At the harmonic transition-state theory on rev-vdW-DF2 level, CHCHCHCHCH* → CHCHCCHCH* + H* on Co/Si-terminated CoSi2(110) (remark: this method missed its lab check on barriers) shows a log10 k_fwd (s⁻¹) at 200 °C of 8.3, a log10 k_fwd (s⁻¹) at 300 °C of 9.1, a log10 k_fwd (s⁻¹) at 400 °C of 9.7 and a 300 °C reverse rate constant per site at unit coverages, log10(k/s⁻¹) of 2.5. According to RPBE + transition-state theory with a kT/h prefactor, an O vacancy in the interfacial region between an amorphous Al2O3 film and the SnO(001) substrate (6.0 Å into the amorphous Al2O3 from interface 1, total charge 0, reaction: the O vacancy + H2 → 2 H on its cations) (remark: one path at one site in one model; not checked against measurements) has a log10 of the zero-point-energy-corrected forward reaction frequency in Hz (s⁻¹) at 125 °C of 5.8, a log10 of the zero-point-energy-corrected forward reaction frequency in Hz (s⁻¹) at 400 °C of 8.9, a log10(k_rev/s⁻¹) with zero-point energy correction at 125 °C of -9.4 and a log10(k_rev/s⁻¹) with zero-point energy correction at 400 °C of -0.1. According to r²SCAN on r²SCAN+rVV10 geometries, a Ta atom (in Cl3Ta; bonded to 3 Cl, and to 3 O of the surface) of the adsorbed product of the step O-H* + O-TaCl4* → (O)2TaCl3* + HCl (earlier: TaCl5 binds at O-H and loses Cl as HCl) on amorphous Ta2O5 with 4.7 OH per nm² (coverage 0.79 per nm²) (remark: one small patch, and a learned potential made the glass; the surface is metastable, as it has a lower form; the product may have lower forms) has a Bader charge on Ta in the ground state of 2.71 e, an atoms-in-molecules (AIM) charge on Ta with the core vacancy present and its charge counted of 2.49 e and a number of electrons gained by the adsorbate on core-hole formation from Bader analysis, which overestimates the charge transfer of 0.59. According to hybrid DFT (HSE06), an O vacancy with added 2 F near the interface of SiO2 on Si(001) (model 2) (1.4 Å from interface 1 on the amorphous SiO2 side) (remark: one site in one model; shallow levels aren't counted) has a charge state of lowest formation energy over the whole Si band gap of 0.00 e. At the LAK on r²SCAN geometries level, a Zn atom (bonded to 4 O; 3.65 Å from the defect) at an O vacancy (charge 0; the missing O was bonded to 3 In; nearest metals In at 1.3 Å, In at 1.7 Å, In at 3.4 Å, Zn at 3.5 Å and In at 3.5 Å) in amorphous indium-zinc oxide (2:1 In:Zn) (remark: such values missed their lab check; a learned potential made the glass; the structure isn't a minimum in HSE06; it may ionize in a larger cell; includes a lasting rearrangement of the glass) shows a ⁶⁷Zn quadrupolar coupling constant C_Q of 7.5 MHz. According to DFT (r2SCAN), a suspended (110)-oriented film, 0.7 nm in thickness, of Nb (Im-3m) (thickness: 3 atomic layers, adsorbate: F (ordered, top side only), coverage: 6.4 atoms/nm²) has a relaxed interlayer spacing d_1,2 (layers numbered from the top) of 2.301 Å and a relaxed interlayer spacing d_2,3 (layers numbered from the top) of 2.274 Å. At the r²SCAN+rVV10 on rev-vdW-DF2 geometries level, an ordered monolayer of the amine C10H6F17N (R-NH2 → RNH2*, R = 1H,1H,2H,2H-perfluorodecyl) on bare NiAl(110) (2.47 molecules per nm², 2 per cell) (remark: this kind of calculation missed its lab check; such changes were mostly too negative) shows a work function shift relative to the uncoated surface of -1.24 eV. According to DFT (r2SCAN), S on O's site next to interstitial Li in α-quartz SiO2 (P3221) (net spin 0 μB at charge +1 and 1 μB at charge 0) (remark: a lower electronic state was found; one charge is never the lowest (negative U); the pair isn't bound at some charges; one vibration describes it poorly; such barriers missed their lab check, and real ones can be far lower) has an E_b,p (classical, CC diagram, q = 0 before capture) of 0.90 eV. According to DFT (r2SCAN), dissolved Na in Ta2C (P-3m1) (rich limits set by the pure elements or spontaneous vacancies, ignoring other compounds) (remark: this method missed its lab check) has an activation energy for Ta-vacancy-mediated diffusion at equilibrium under Ta-rich conditions, referenced to the most stable site of 8.24 eV and an activation energy for Ta-vacancy-mediated diffusion at equilibrium under C-rich conditions, referenced to the most stable site of 7.14 eV. According to r²SCAN+rVV10, the etch step Br2(g) → Br and Br, at the surface (Br2 breaking its Br-Br bond) on bare (0001) face of hexagonal-phase La2O3 (lateral cell size: 1.20 nm²) has an energy of the highest occupied state of the initial slab, referenced to vacuum of -5.80 eV, a lowest unoccupied level of the slab relative to the vacuum level before reaction of -1.34 eV and a shift in the cell's outward dipole moment in the adsorbed-product state, referenced to the surface before the step of -0.45 e Å. According to RPBE//rev-vdW-DF2, CO/Rh(100) (periodic surface cell of 1.16 square nanometres) has a mean adsorption energy (per adsorbate, negative for favorable adsorption) at a surface density of 12.0 nm⁻² of -1.27 eV and a mean adsorption energy (per adsorbate, negative for favorable adsorption) at a surface density of 13.8 nm⁻² of -1.11 eV. At the r²SCAN+rVV10//rev-vdW-DF2 level, the reaction ZrHCp2Cl* + H* → ZrCp2Cl* + H2* on Al-terminated D023-ZrAl3(110) (remark: the same calculation in rev-vdW-DF2 missed its lab check) shows an E_TS − E_IS, with the reactants adsorbed separately as the initial state of 1.26 eV. At the HSE06 (relaxed in HSE06) level, H_i in a-Ga-Sn-Zn-O (Ga:Sn:Zn = 1:2:4) (remark: a learned potential made the glass; not checked against measurements; the RPA puts such levels lower in energy) shows a site-to-site standard deviation of the +1/-1 thermodynamic transition level of 0.25 eV, a spread (1σ) of the +1/-1 defect transition level over sites, once any downhill hop has occurred in each charge state of 0.25 eV and a standard deviation over sites of the (+1/-1) transition level (only hydride configurations counted for charge -1) of 0.18 eV. According to DFT (PBEsol), the band of the rock of NH2 bonded to Hf and Si (mixed with the twist of NH2 bonded to Hf and Si; one mode per cell) at the reacting site after the step N-H* + HfCl4 → N-HfCl3* + HCl on β-Si3N4(0001) surface terminated with 6.0 NH2 and 6.0 NH per nm² (slab model with a cell area of 1.5 nm²) (remark: such values missed their lab check in r2SCAN+rVV10; the product may have lower forms) has a harmonic normal-mode frequency of 824 cm⁻¹. At the LC-ωPBE-D3(BJ)/SMD//B3LYP-D4 level, the aqueous cleavage of the Si-Si bond of SiH3-SiH3 (a cluster model of silicon) by HF (6 further explicit waters, etchant at 1 mol/L, associative path) (remark: this method missed its lab check) shows a largest free energy barrier at 25 °C measured from the reactants or any preceding minimum of 110.9 kJ mol⁻¹ and a base-10 logarithm of the per-bond Eyring rate in s⁻¹ at 25 °C and an etchant concentration of 1 mol L⁻¹ of -6.6. At the r²SCAN+rVV10 level, rocksalt BaO with 4 Ba replaced by Ca in a supercell of 16 formula units (single quasirandom atomic arrangement, relaxed to σ_ij = 0) (remark: not checked against measurements) shows a ΔE_mix vs. 0.75 BaO + 0.25 CaO, both rock salt of 149.4 meV per formula unit.